Q: What does ωB97M-V//ωB97X-D3(BJ) give for the gas-phase dissociative electron attachment e⁻ + PdI → Pd⁻ + I (remark: not checked against measurements; includes a large, rough spin-orbit shift)?
A: The thermodynamic threshold (T = 0 K) is 1.68 eV.

Task: estimate the PBE0-D3(BJ)//ωB97X-D3(BJ) result for the gas-phase dissociative ionization e⁻ + PO(OMe) → PO + OCH3⁺ (rearranged) + 2 e⁻ (remark: not checked against measurements).
Answer: thermodynamic threshold (T = 0 K) 11.51 eV

Q: What does PBE0-D3(BJ)//ωB97X-D3(BJ) give for the gas-phase dissociative ionization e⁻ + MoO(NMe2) → Mo(NMe2)⁺ + O + 2 e⁻ (remark: not checked against measurements)?
A: The thermodynamic threshold (T = 0 K) is 12.54 eV.

Q: What does r²SCAN-D4//ωB97X-D3(BJ) give for the loss of H⁻ from CH2(SiH3)2 on gas-phase electron attachment to leave neutral SiH3CHSiH3 (parent molecule: 1,3-disilapropane) (remark: not checked against measurements)?
A: The thermodynamic threshold (T = 0 K) is 3.31 eV.

Task: estimate the CCSD(T)//ωB97X-D3(BJ) result for the fragmentation of gaseous Sb(NH2) into Sb⁻ and NH2 upon electron attachment (remark: not checked against measurements; a ground state's spin is unsure).
Answer: thermodynamic threshold (T = 0 K) 1.27 eV

Q: What does r²SCAN-D4//ωB97X-D3(BJ) give for dissociative ionization of gas-phase MoOClI by electron impact to give MoOCl⁺ + I + 2e⁻ (remark: not checked against measurements)?
A: The thermodynamic threshold (T = 0 K) is 11.49 eV.

Q: What does PBE0-D3(BJ)//ωB97X-D3(BJ) give for the gas-phase reaction e + PH → P⁺ + H + 2e (remark: not checked against measurements)?
A: The thermodynamic threshold (T = 0 K) is 13.57 eV.

Q: What does ωB97M-V//ωB97X-D3(BJ) give for the gas-phase dissociative ionization e⁻ + SiBr(OMe)3 → Si(OMe)3 + Br⁺ + 2 e⁻ (remark: not checked against measurements)?
A: The thermodynamic threshold (T = 0 K) is 16.16 eV.

Q: What does CCSD(T)//ωB97X-D3(BJ) give for H atom loss on electron ionization of gaseous SiH2(C2H4) leaving a rearranged SiH(C2H4)⁺ cation and 2 free electrons (remark: not checked against measurements)?
A: The thermodynamic threshold (T = 0 K) is 10.70 eV.

Task: estimate the CCSD(T)//ωB97X-D3(BJ) result for dissociative ionization of gas-phase CH2BrI by electron impact to give CH2Br⁺ + I + 2e⁻.
Answer: thermodynamic threshold (T = 0 K) 10.66 eV

Q: What does B2GP-PLYP-D3(BJ)//ωB97X-D3(BJ) give for the gas-phase dissociative ionization e⁻ + AcOMe → CH3OC(O)CH2⁺ (rearranged) + H + 2 e⁻ (parent molecule: methyl acetate) (remark: this method's mean absolute error is over its lab check's limit)?
A: The thermodynamic threshold (T = 0 K) is 12.56 eV.

Task: estimate the r²SCAN-D4//ωB97X-D3(BJ) result for the gas-phase dissociative ionization e⁻ + GeMe3(NEt2) → GeMe3⁺ + NEt2 + 2 e⁻ (remark: not checked against measurements).
Answer: thermodynamic threshold (T = 0 K) 9.23 eV

Q: What does r²SCAN-D4//ωB97X-D3(BJ) give for dissociative ionization of gas-phase NbOCl3 by electron impact to give NbCl3⁺ + O + 2e⁻ (remark: not checked against measurements)?
A: The thermodynamic threshold (T = 0 K) is 15.53 eV.

Q: What does ωB97M-V//ωB97X-D3(BJ) give for the gas-phase dissociative ionization e⁻ + SiI(OMe)3 → Si(OMe)3⁺ + I + 2 e⁻ (remark: not checked against measurements)?
A: The thermodynamic threshold (T = 0 K) is 9.57 eV.

Q: What does PBE0-D3(BJ)//ωB97X-D3(BJ) give for the gas-phase dissociative ionization e⁻ + RhCp(PMe3) → RhCp⁺ + PMe3 + 2 e⁻ (remark: not checked against measurements; a ground state's spin is unsure)?
A: The thermodynamic threshold (T = 0 K) is 8.56 eV.

Q: What does B2GP-PLYP-D3(BJ)//ωB97X-D3(BJ) give for the gas-phase dissociative electron attachment e⁻ + NiOI → NiI + O⁻ (remark: not checked against measurements)?
A: The thermodynamic threshold (T = 0 K) is 0.96 eV.